DFT results

Q: What does rev-vdW-DF2 give for AlTe (aluminum telluride) [No. 166] (initial space group C2/m)?
A: The lowest Γ-point phonon frequency excluding acoustic modes (imaginary reported as negative) is 48.83 cm⁻¹, the lattice thermal conductivity at 300 K, averaged over x, y and z is 9.671 W/m·K, the lattice thermal conductivity κ<sub>⊥</sub> (normal to c) at 300 K is 13.73 W/m·K and the direction-averaged lattice contribution to the thermal conductivity at 300 K with every element isotopically pure is 10.32 W/m·K.

Q: What does optB88-vdW give for Bi<sub>4</sub>Sb<sub>2</sub>S<sub>3</sub> [No. 164]?
A: The lowest Γ-point phonon frequency excluding acoustic modes (imaginary reported as negative) is -67.65 cm⁻¹.

Task: estimate the MACE-MPA-0+D3(BJ) (machine-learned potential) result for Cd2Mg5O7 [R3m].
Answer: lowest Γ-point phonon frequency excluding acoustic modes (imaginary reported as negative) 34.14 cm⁻¹

Task: estimate the HSEsol result for RuCuZnSn intermetallic [No. 216] (remark: doubtful: differences from other cells or methods may come from unequal k-meshes, smearings or other settings).
Answer: lowest Γ-point phonon frequency excluding acoustic modes (imaginary reported as negative) 123.3 cm⁻¹

Task: estimate the HSE06+D3 result for ScI<sub>3</sub> (scandium iodide) [No. 148] (+3% biaxial strain parallel to (0001)).
Answer: lowest Γ-point phonon frequency excluding acoustic modes (imaginary reported as negative) 37.68 cm⁻¹

Q: What does PET-MAD-S 1.6 (machine-learned potential) give for Ta<sub>3</sub>In intermetallic [No. 123] (+1.2% biaxial strain parallel to (100))?
A: The lowest Γ-point phonon frequency excluding acoustic modes (imaginary reported as negative) is 105.4 cm⁻¹.

Task: estimate the HSE06 hybrid DFT result for HgZn<sub>5</sub>S<sub>4</sub>Te<sub>2</sub> [No. 146] ([11-20]–[0001] shear strain: +3%).
Answer: lowest Γ-point phonon frequency excluding acoustic modes (imaginary reported as negative) 42.23 cm⁻¹

Q: What does SevenNet-l3i5 (machine-learned potential) give for CaPtGa intermetallic [No. 194]?
A: The lowest Γ-point phonon frequency excluding acoustic modes (imaginary reported as negative) is 43.55 cm⁻¹.

Q: What does r2SCAN meta-GGA give for rhombohedral BaBiO3 [R-3] (+0.75% biaxial strain in the (11-20) plane) (remark: doubtful: the cells may differ in a second way, such as a distortion that only some of them made, so their differences needn't come from the stated change)?
A: The lowest Γ-point phonon frequency excluding acoustic modes (imaginary reported as negative) is 54.11 cm⁻¹.

Task: estimate the DFT (PBEsol) result for PbS (lead sulfide) [No. 160].
Answer: lowest Γ-point phonon frequency excluding acoustic modes (imaginary reported as negative) 33.59 cm⁻¹

Task: estimate the r2SCAN meta-GGA result for stannite Cu2ZnGeS4 [I-42m].
Answer: lowest Γ-point phonon frequency excluding acoustic modes (imaginary reported as negative) 82.53 cm⁻¹

Task: estimate the r2SCAN meta-GGA result for ZrCr<sub>2</sub>SiC<sub>4</sub> [No. 156] (at the lattice parameters of TiCr<sub>2</sub>SiC<sub>4</sub>).
Answer: lowest Γ-point phonon frequency excluding acoustic modes (imaginary reported as negative) 83.77 cm⁻¹

Q: What does PET-OMAD-S (machine-learned potential) give for Ag<sub>2</sub>CuSiTe<sub>4</sub> [No. 121] (+3% [001] uniaxial strain)?
A: The lowest Γ-point phonon frequency excluding acoustic modes (imaginary reported as negative) is 43.38 cm⁻¹.

Task: estimate the r2SCAN meta-GGA result for ordered Ba<sub>2</sub>Sn<sub>0.5</sub>Si<sub>0.5</sub>O<sub>4</sub> [No. 6].
Answer: lowest Γ-point phonon frequency excluding acoustic modes (imaginary reported as negative) -33.78 cm⁻¹, direction-averaged optical dielectric constant 3.277 and directionally averaged long-wavelength refractive index 1.810

Task: estimate the r2SCAN meta-GGA result for Rb<sub>2</sub>TaMnF<sub>6</sub> (rubidium tantalum manganese fluoride) [No. 225].
Answer: lowest Γ-point phonon frequency excluding acoustic modes (imaginary reported as negative) -37.79 cm⁻¹

Q: What does r2SCAN+D3(BJ) give for TiSn<sub>2</sub>Se<sub>6</sub> (titanium tin selenide) [No. 12] (-2.4% [010] uniaxial strain)?
A: The lowest Γ-point phonon frequency excluding acoustic modes (imaginary reported as negative) is -108.9 cm⁻¹.

Task: estimate the HSE06 hybrid DFT result for Y2PdAg [P4/mmm] (+2% biaxial strain in the (110) plane, other dimensions held).
Answer: lowest Γ-point phonon frequency excluding acoustic modes (imaginary reported as negative) 70.04 cm⁻¹

Task: estimate the rVV10 result for CdSiS<sub>3</sub> [No. 148] (at the lattice parameters of ZnSiS<sub>3</sub>).
Answer: lowest Γ-point phonon frequency excluding acoustic modes (imaginary reported as negative) 55.65 cm⁻¹

Task: estimate the DFT (PBEsol) result for BaCa<sub>8</sub>As<sub>6</sub> (barium calcium arsenide) [No. 148] (at the lattice parameters of BaSr<sub>8</sub>As<sub>6</sub>).
Answer: lowest Γ-point phonon frequency excluding acoustic modes (imaginary reported as negative) 30.96 cm⁻¹

Q: What does PET-OMat-S (machine-learned potential) give for L21 ZrPd<sub>2</sub>In?
A: The lowest Γ-point phonon frequency excluding acoustic modes (imaginary reported as negative) is 64.97 cm⁻¹.

Task: estimate the DFT (PBEsol) result for Ta<sub>2</sub>NbRu<sub>6</sub>Pt<sub>3</sub> intermetallic [No. 12] (at 2 GPa).
Answer: lowest Γ-point phonon frequency excluding acoustic modes (imaginary reported as negative) 97.99 cm⁻¹

Q: What does DFT (PBEsol) give for Li2LaYTe4 [P2/m]?
A: The lowest Γ-point phonon frequency excluding acoustic modes (imaginary reported as negative) is 41.59 cm⁻¹.

Q: What does HISS give for hexagonal close-packed Al?
A: The lowest Γ-point phonon frequency excluding acoustic modes (imaginary reported as negative) is 151.1 cm⁻¹.

Task: estimate the MACE-MPA-0 (machine-learned potential) result for Ti2Pt2NiCuAl2 [P-4m2] (-1% uniaxial strain along [001]).
Answer: lowest Γ-point phonon frequency excluding acoustic modes (imaginary reported as negative) -60.97 cm⁻¹

Task: estimate the r2SCAN meta-GGA result for BaO<sub>3</sub> (barium oxide) [No. 41].
Answer: lowest Γ-point phonon frequency excluding acoustic modes (imaginary reported as negative) 42.84 cm⁻¹, lattice thermal conductivity at 300 K, averaged over x, y and z 2.091 W/m·K and direction-averaged lattice contribution to the thermal conductivity at 300 K with every element isotopically pure 2.092 W/m·K

Q: What does HSE06 hybrid DFT give for 3R-AgInO<sub>2</sub> (-2.4% [1-100] uniaxial strain)?
A: The lowest Γ-point phonon frequency excluding acoustic modes (imaginary reported as negative) is 80.55 cm⁻¹.

Q: What does rVV10 give for ordered PtSe<sub>0.75</sub>S<sub>1.25</sub> [No. 156]?
A: The lowest Γ-point phonon frequency excluding acoustic modes (imaginary reported as negative) is 101.1 cm⁻¹.

Task: estimate the r2SCAN meta-GGA result for RbAgHfF<sub>6</sub> (rubidium silver hafnium fluoride) [No. 149] (at the lattice parameters of KAgHfF<sub>6</sub>).
Answer: lowest Γ-point phonon frequency excluding acoustic modes (imaginary reported as negative) -43.47 cm⁻¹, direction-averaged optical dielectric constant 2.108, directionally averaged long-wavelength refractive index 1.452 and double refraction (n<sub>e</sub> − n<sub>o</sub>) -0.060

Task: estimate the HSE06 hybrid DFT result for Sr<sub>2</sub>CuInO<sub>3</sub>S [No. 129] (+1.6% biaxial strain parallel to (001)).
Answer: lowest Γ-point phonon frequency excluding acoustic modes (imaginary reported as negative) -71.13 cm⁻¹

Q: What does PET-OMAD-S+D3(BJ) (machine-learned potential) give for K<sub>2</sub>TeBr<sub>4</sub>I<sub>2</sub> [No. 12]?
A: The lowest Γ-point phonon frequency excluding acoustic modes (imaginary reported as negative) is 34.87 cm⁻¹.

Task: estimate the HSE06 hybrid DFT result for TiPtGe (titanium platinum germanide) [No. 186].
Answer: lowest Γ-point phonon frequency excluding acoustic modes (imaginary reported as negative) 73.12 cm⁻¹

Q: What does DFT (PBEsol) give for Ta<sub>2</sub>NbCN<sub>2</sub> [No. 6]?
A: The lowest Γ-point phonon frequency excluding acoustic modes (imaginary reported as negative) is 131.7 cm⁻¹, the electron-phonon interaction constant lambda is 0.322 and the electron MFP at 300 K is 9.088 nm.